Simulation summary

- Li2Ca2Cu15 (space group R-3m): r2SCAN mean atomic volume 14 Å3/atom
- Mg3Nb2O8 (space group C2/m), (110) slab: r2SCAN surface energy γ 1.1 J/m2
- antimony trisulfide (Sb2S3) (space group Pnma): r²SCAN with spin-orbit coupling Rashba contribution to the spin texture at the conduction band edge (r2SCAN) 0.00 %, valley splitting Δv of the valence band edge at the r²SCAN level 0.000 meV
- Sr4BiO7 (space group P21): r2SCAN bulk modulus B0 87 GPa
- Hf2Ge (space group I4/mcm): Eliashberg theory (on r²SCAN's linear response, with PBEsol's spin-orbit correction) linear specific heat coefficient γel (r2SCAN, incl. any SOC correction) 4.03 mJ/(mol K²), r2SCAN superconducting critical temperature from the anisotropic Eliashberg equations with any spin–orbit coupling (SOC) correction applied 0.0 K, electron-phonon coupling parameter λel-ph 0.32, Tc (isotropic Migdal–Eliashberg) 0.0 K, λ⟨ω²⟩ (r2SCAN, with any SOC correction) 80 meV², ω_log (r2SCAN, with any SOC correction) 14.3 meV
- Na2ZnIn3 (space group R-3m): r2SCAN ΔEf -0.1 eV atom⁻¹
- Y2Hf2O5Se2 (space group I4/mmm): r2SCAN calculated electronic band gap 2.6 eV
- Nd3Pd6Sb5 (space group Pmmn): r2SCAN ΔEf -1.0 eV atom⁻¹
- Sr2RhCu (space group P63/mmc): vdW-DF3-opt2 mean atomic volume 30 Å3/atom
- Ag3Au5 (space group Cmmm), (111) slab: r2SCAN workfunction 4.7 eV
- La4IrSe3 (space group R-3m): r²SCAN+rVV10 redness minus yellowness (a* − b*) 4.1
- AlB2-type yttrium diboride: r2SCAN energy width ΔE of the transparent range above the lowest plasmon resonance 0.00 eV, bandwidth of hyperbolic dispersion 0.00 eV, C* value in CIELAB colour space 6, CIELAB lightness 65, red–green coordinate a* 0.00, b* value 5.9
- Hg2CdTe3 (space group Cc): r2SCAN magnetic moment 0.0 μB/atom
- Na2OsO4 (space group P-62m): r²SCANh optical dielectric constant 4.05, lowest zone-centre optical mode frequency -138 cm^-1, ω_max(Γ) with LO–TO splitting 888 cm^-1
- Sn4P3 (space group R-3m): r2SCAN electrical resistivity due to phonon scattering at 300 K in the direction of highest conductivity, calculated with r²SCAN 18.01 μΩ·cm, r2SCAN electrical resistivity anisotropy ratio (max/min) 2.01, phonon-limited resistivity at 77 K from the Ziman formula (r2SCAN) 3.24 μΩ·cm, r2SCAN phonon-limited TCR at 300 K 0.367 % per K, Drude momentum relaxation time at T = 300 K calculated with r²SCAN 10.0 fs, r2SCAN plasma frequency 4.77 eV
- Al2SiTe (space group Pna21): r²SCAN+rVV10 density 3.32 g/cm^3, energy of cohesion 3.87 eV atom⁻¹